Calculated properties

- Si(001)-(2×1) with all other surface sites capped by H, reaction SnH3* → SnH* + H2(g) (elimination from an adsorbed fragment; the group's H leaves with one of its own H atoms) at the two atoms of one dimer (Si-SnH3 and Si-H), lateral cell area of 2.36 nm²: r2SCAN+rVV10 (remark: not checked against measurements; a higher saddle may lie on the way; a lower path may exist; the surface rearranged as it relaxed) ΔE‡ 1.33 eV, backward barrier from the adsorbed products 0.75 eV
- α-cristobalite SiO2(101) with a single-silanol density of 4.9 × 10^14 cm⁻², etch step (*NH)2(*O)SiF + HCl(g) → (*NH)(*O)SiClF···*NH2 (HCl adding across the Si-N back bond; NH in place of two of the site's O neighbours), A = 1.63 nm² per surface cell: rev-vdW-DF2//r2SCAN+rVV10 (remark: r2SCAN+rVV10 missed its lab check on barriers; the saddle covers only part of the step) activation energy from the adsorbed state 0.53 eV, ETS relative to the separated reactants 0.18 eV, reverse activation energy 0.18 eV